First-principles data

Crystal; Theory; Log10 of the forward rate constant in s⁻¹ (200 °C); Log10 of the forward rate constant in s⁻¹ (300 °C); Log10 of the forward rate constant in s⁻¹ (400 °C); Log10 of the backward rate constant in s⁻¹ (300 °C, per site at unit coverages)
CH2C(CH)CH2* ⟶ CH2C(CH)CH* + H* dissociation on the mixed Ru/Si-terminated (110) facet of RuSi (CsCl type); harmonic transition-state theory on RPBE//rev-vdW-DF2; 2.6; 4.4; 5.6; 10.0